formula  symmetry  case  theory  remark  result  measured
h-ScN  -  -  PBEsol  -  G_Hill 71.02 GPa; E_VRH 187.1 GPa; Poisson's ratio νH in the Hill approximation 0.317  -
trigonal Ga2AlSb3  P3m1, #156  -  PET-OMAD-S+D3(BJ) (machine-learned potential)  -  G_Hill 26.81 GPa; E_VRH 69.02 GPa; c11 96.17 GPa; c12 36.31 GPa; c13 29.86 GPa; c33 102.0 GPa  -
YSc2InAs4  I4/mmm  -  PET-MAD-S 1.6 (machine-learned potential)  -  G_Hill 39.77 GPa; E_VRH 101.6 GPa; c11 166.4 GPa; c12 33.58 GPa; c13 36.08 GPa; c33 142.4 GPa  -
cubic Si  Ia-3, #206  -  GFN1-xTB (tight binding)  -  G_Hill 44.65 GPa; E_VRH 111.3 GPa; total energy with respect to the diamond structure 163.9 meV atom⁻¹; Poisson's ratio νH in the Hill approximation 0.246; estimated Vickers hardness (empirical correlation) 6.743 GPa; polycrystalline P-wave velocity 7.575 km/s  Si (Fd-3m): shear modulus = 64.1 GPa, Young's modulus = 170 GPa (single crystal, bulk value), Poisson's ratio = 0.22 (298 K), longitudinal speed of sound = 9.04 km/s; Si (diamond, Fd-3m): Knoop hardness = 1150 kgf/mm² (300 K)
CuS  P63mc  -  PET-OMAD-S (machine-learned potential)  -  G_Hill 18.12 GPa; E_VRH 50.96 GPa; c11 109.7 GPa; c12 76.02 GPa; c13 76.11 GPa; c33 148.0 GPa  -
CuAu-ordered GaP0.5As0.5  P-4m2, #115  -  r2SCAN  -  G_Hill 56.60 GPa; E_VRH 138.7 GPa; c11 177.6 GPa; c12 27.70 GPa; c13 55.48 GPa  -
orthorhombic Ga3PAsSb  Imm2, #44  -  PET-OMAD-S+D3(BJ) (machine-learned potential)  -  G_Hill 35.27 GPa; E_VRH 90.19 GPa; Poisson's ratio νH in the Hill approximation 0.278; estimated Vickers hardness (empirical correlation) 5.326 GPa; polycrystalline P-wave velocity 4.657 km/s; polycrystalline transverse sound velocity 2.581 km/s  -
As2Te2Se  R3m  on the lattice of As2Te2S  PBE+D3(BJ)  doubtful  G_Hill 40.82 GPa; E_VRH 102.6 GPa; c11 126.4 GPa; c12 36.06 GPa; c13 52.66 GPa; c33 97.61 GPa  -